DFT results

When MoO2Cl2 adsorbed on a full inhibitor layer of (diethylamino)trimethylsilane (bound by SiMe3(NEt2) + H* → SiC3H9* + C4H11N; 2.8 per nm²), less one molecule per cell, on OH-terminated amorphous SiO$_{2}$ (4.1 OH nm⁻²) (lateral cell area: 1.45 nm²) is calculated with transition-state theory on ωB97M-V//r2SCAN+rVV10 (remark: not checked against measurements; one patch of a glass that a learned potential made; the slab has a lower form; with estimated vibrations), the log10 of the first-order rate constant for molecular desorption in s⁻¹ at 250 °C is 11.5 and the log10 of the first-order rate constant for molecular desorption in s⁻¹ at 400 °C is 12.8.
When tetrakis(dimethylamido)hafnium adsorbed on a full inhibitor layer of hexafluoroacetylacetone (enol) (bound by Hhfac → C5HO2F6* + ½ H2; 2.5 per nm²) on bare Ru(0001) surface (lateral cell area: 1.57 nm²) is calculated with transition-state theory on rev-vdW-DF2//r2SCAN+rVV10 (remark: not checked against measurements; with estimated vibrations), the log10 of the first-order rate constant for molecular desorption in s⁻¹ at 150 °C is 11.8.
We ran transition-state theory on rev-vdW-DF2//r2SCAN+rVV10 on H2 adsorbed on Si(100)-(2×1), with one H on each dimer atom, carrying the product of Si-H* + MoCl5 → Si-MoCl4* + HCl (lateral cell area: 1.18 nm²) (remark: not checked against measurements) and found that its log10 of the first-order rate constant for molecular desorption in s⁻¹ at 150 °C is 12.4, its log10 of the first-order rate constant for molecular desorption in s⁻¹ at 250 °C is 12.3, its log10 of the first-order rate constant for molecular desorption in s⁻¹ at 350 °C is 12.2 and its log10 of the first-order rate constant for molecular desorption in s⁻¹ at 450 °C is 12.1.
We ran transition-state theory on optB88-vdW//r2SCAN+rVV10 on dichlorobis(cyclopentadienyl)hafnium adsorbed on a full inhibitor layer of (dimethylamino)trimethylsilane (bound by SiMe3(NMe2) → SiC5H14N* + ½ H2; 2.0 per nm²) on bare W(110) surface (lateral cell area: 1.48 nm²) (remark: not checked against measurements; with estimated vibrations) and found that its log10 of the first-order rate constant for molecular desorption in s⁻¹ at 150 °C is 9.9, its log10 of the first-order rate constant for molecular desorption in s⁻¹ at 250 °C is 11.4 and its log10 of the first-order rate constant for molecular desorption in s⁻¹ at 350 °C is 12.4.
We ran transition-state theory on HSE06-D3(BJ)//r2SCAN+rVV10 on tricarbonyl(trimethylenemethane)ruthenium adsorbed on a full inhibitor layer of butylphosphonic acid (bound by BuPO3H2 + OH* → PC4H10O3* + H2O; 5.4 per nm²), less one molecule per cell, on OH-terminated amorphous Al$_{2}$O$_{3}$ (7.2 OH nm⁻²) (lateral cell area: 1.11 nm²) (remark: not checked against measurements; one patch of a glass that a learned potential made; the reference layer relaxed to a lower form; the slab has a lower form; with estimated vibrations) and found that its log10 of the first-order rate constant for molecular desorption in s⁻¹ at 150 °C is 12.0.
We ran transition-state theory on r2SCAN+rVV10 on Mo(CO)6 adsorbed on TiN(111), with a full layer of F in the places of the next N (0.93 nm² cell) (remark: not checked against measurements) and found that its log10 of the first-order rate constant for molecular desorption in s⁻¹ at 150 °C is 12.9.
When HfI4 adsorbed on a full inhibitor layer of acetylacetone (enol) (bound by Hacac → C5H7O2* + ½ H2; 2.7 per nm²) on bare Cu(111) surface (lateral cell area: 1.48 nm²) is calculated with transition-state theory on optB88-vdW//r2SCAN+rVV10 (remark: not checked against measurements; it binds more strongly between the inhibitors; with estimated vibrations), the log10 of the first-order rate constant for molecular desorption in s⁻¹ at 150 °C is 11.5 and the log10 of the first-order rate constant for molecular desorption in s⁻¹ at 250 °C is 12.7.
We ran transition-state theory on r2SCAN+rVV10 on tricarbonyl(cycloheptatriene)molybdenum adsorbed on a full inhibitor layer of (dimethylamino)trimethylsilane (bound by SiMe3(NMe2) → SiC5H14N* + ½ H2; 2.0 per nm²) on bare Mo(110) surface (lateral cell area: 1.54 nm²) (remark: not checked against measurements; it binds more strongly between the inhibitors; with estimated vibrations) and found that its log10 of the first-order rate constant for molecular desorption in s⁻¹ at 150 °C is 12.2.
We ran transition-state theory on rev-vdW-DF2//r2SCAN+rVV10 on H2 adsorbed on amorphous Si$_{3}$N$_{4}$ at coverages of 4.3 NH$_{2}$/nm² and 4.3 NH/nm² after conversion of one N-H* site to N-WF$_{5}$* by WF$_{6}$ with release of HF (lateral cell area: 1.16 nm²) (remark: not checked against measurements; one patch of a glass that a learned potential made; the precursor's own reaction is doubtful; the slab has a lower form) and found that its log10 of the first-order rate constant for molecular desorption in s⁻¹ at 250 °C is 13.0, its log10 of the first-order rate constant for molecular desorption in s⁻¹ at 350 °C is 13.0 and its log10 of the first-order rate constant for molecular desorption in s⁻¹ at 450 °C is 12.9.